Calculated properties

[r²SCAN on HSE06 geometries] beta-Ga2O3 (C2/m), fluorine on the oxygen site neighboring a missing gallium atom, charge 0, spin 1, on the Ga site with 4 O at a mean 1.84 Å and the O site with 3 Ga at a mean 1.91 Å, about C1 symmetry, nucleus: Ga with 4 O at 1.83 to 1.86 Å, 6.23 Å from the atom with the most spin (remark: the isotropic part lacks core polarization; in a test radical the isotropic part was over 25% off the all-electron value): ⁶⁹Ga isotropic hyperfine coupling = -28.3 MHz, b(⁶⁹Ga) (axial hf term, A∥ = a + 2b) = 0.71 MHz
[RPBE//rev-vdW-DF2] the reaction C2H4* → CH2CH* + H* on Rh(111) precovered with 6.0 CH3C per nm², 1.01 nm² cell (remark: not checked against measurements): surface reaction energy ΔE, each adsorbate in its own cell = 0.06 eV
[rev-vdW-DF2//r²SCAN+rVV10] amorphous SiO2 with 4.1 OH/nm², reaction O-H* + SiH3(NSi2H6) → O-SiH2(NSi2H6)* + H2, lateral cell area: 1.45 nm² (remark: not checked against measurements; one patch of a glass that a learned potential made; the slab has a lower form): E(adsorbed products) − E(separated reactants) = -1.34 eV, energy of the separated products relative to the separated reactants = -1.29 eV, gaseous product desorption energy = 0.06 eV
[HSE06 (partly with r²SCAN force constants) + T-matrix and Boltzmann transport] periclase (MgO), gallium on the magnesium site, defects of charge +1 at 1 × 10²⁰ cm⁻³, no scattering by free electrons or holes (remark: the same calculation in r2SCAN missed its lab check on dopants that give free carriers): LTC at 300 K with the defect modelled solely by its mass difference ΔM = 46.5 W/(m·K)
[r²SCAN+rVV10] clean (110) surface of niobium, etch step XeF2(g) → F (on 3 Nb) + XeF (on 3 Nb) (XeF2 breaking its Xe-F bond), lateral cell area of 1.23 nm² (remark: not checked against measurements; no saddle was found): ETS − EIS = 0.00 eV
[LDA] polar Pca2₁ Hf0.5Zr0.5O2 containing Ca on 3.12% of cation sites together with compensating O-site vacancies on 1.56% of O sites, on a (001) polar-phase template at +2% epitaxial strain, in its own energetically favored orientation, one Zr16Hf15CaO63 quasirandom configuration (remark: not checked against measurements): smallest pseudocubic lattice constant = 4.937 Å, bpc (apc ≤ bpc ≤ cpc) = 5.101 Å, longest pseudocubic lattice parameter = 5.303 Å
[r²SCAN+rVV10] a 5-atom Mo cluster on bare cubic TaN(100), distorted, lowest form found, unreacted with the surface (remark: this method missed its lab check; rests on an intact structure that is metastable against reacting with the surface; the program warned about an electronic state; the slab's magnetism may be an artefact; a soft, vacancy-free slab, unlike the real crystal): energy required to detach a single atom from the cluster onto the bare surface as an isolated adatom = 1.54 eV
[rev-vdW-DF2] surface reaction Ru(CH3NC(CH2)NCH3)_ads → Ru_ads + CH3NC(CH2)NCH3_ads on Ru(10-11): Ru-N bond length in the transition state (breaking bond) = 2.61 Å, ν_imag of the transition state (magnitude, slab frozen) = 251 1/cm, net Bader charge of the adsorbate at the transition state = -0.80 e, E_ZPE(TS) − E_ZPE(IS) = -0.04 eV
[r²SCAN-D4//ωB97X-D3(BJ)] the gas-phase dissociative electron attachment e⁻ + VO(OMe)2 → V(OMe)2⁻ + O (remark: not checked against measurements): thermochemical threshold at 0 K = 6.29 eV
[B2GP-PLYP-D3(BJ)//ωB97X-D3(BJ)] gas-phase dissociation GeMe3Br → GeMe2Br + CH3 (remark: not checked against measurements): D_0 = 3.34 eV
[r²SCAN+rVV10] amorphous Al2O3 with 7.2 OH per nm², dicarbonyl(methylcyclopentadienyl)(nitrosyl)molybdenum adsorbed on a full inhibitor layer of (dimethylamino)trimethylsilane (bound by SiMe3(NMe2) + H* → SiC3H9* + C2H7N; 2.7 per nm²), 1.11 nm² cell (remark: not checked against measurements; one patch of a glass that a learned potential made; the slab has a lower form): energy change on adsorption of the intact molecule (negative if bound) = -0.76 eV
[harmonic transition-state theory on RPBE//rev-vdW-DF2] NH3* → NH2* + H* on the Al-terminated Al3Ta(110) surface (remark: a lower minimum than the products' lies just after the saddle): log10 kb (s⁻¹ per site, unit coverages) at 300 °C = 1.4
[scalar-relativistic MP2] isolated system of one neutral argon atom and one neutral titanium atom, collision: head-on, energy: CM frame, electronic state: lowest found (remark: not checked against measurements): distance of closest approach r0 at E = 1 eV = 2.281 Å, distance of closest approach r0 at E = 3 eV = 1.915 Å, distance of closest approach r0 at E = 10 eV = 1.581 Å, distance of closest approach r0 at E = 30 eV = 1.276 Å, distance of closest approach r0 at E = 100 eV = 0.948 Å, distance of closest approach r0 at E = 300 eV = 0.715 Å
[CCSD(T)//ωB97X-D3(BJ)] gas-phase electron-impact dissociative ionization SiH2FCl + e⁻ → H⁺ + SiHFCl + 2e⁻ (remark: not checked against measurements): thermochemical threshold at 0 K = 17.62 eV
[HSE06 on r²SCAN geometries] amorphous In-Ga mixed oxide with a molar In-to-Ga ratio of 1:5, O atom (bonded to 3 Ga; 3.79 Å from the defect) at an O vacancy (charge 0; the missing O was bonded to 3 Ga; nearest metals Ga at 1.5 Å, Ga at 1.8 Å, Ga at 2.1 Å, Ga at 3.2 Å and Ga at 3.5 Å) (remark: such values missed their lab check; a learned potential made the glass): ¹⁷O QCC (C_Q) = 5.07 MHz
[r²SCAN ΔSCF on r²SCAN+rVV10 geometries] bare (110) face of RuAl, N atom (bonded to 2 C and Si, and to Ru of the surface) of intact adsorbed SiMe3(NMe2), adsorbed at an areal density of 1.00/nm² (remark: its lab check passed, but had no case like this): binding energy of the N 1s photoemission line (zero at the Fermi level, calibrated using one measured line) = 399.31 eV